DFT results

[r2SCAN meta-GGA] Mg7Si2O8(OH)6 [P63]: single-axis rms displacement u_rms (Mg, 0 K) = 0.050 Å, single-axis rms displacement u_rms (H, 0 K) = 0.129 Å, single-axis rms displacement u_rms (Si, 0 K) = 0.040 Å, single-axis rms displacement u_rms (O, 0 K) = 0.055 Å
[r2SCAN meta-GGA] LaNi2Al5 [Immm]: single-axis rms displacement u_rms (La, 0 K) = 0.036 Å, single-axis rms displacement u_rms (Ni, 0 K) = 0.041 Å, single-axis rms displacement u_rms (Al, 0 K) = 0.052 Å